Simulation summary

Sc2Al3Ge [R-3m] was studied in LDA, where its ΔH_f equals -0.56 eV/atom.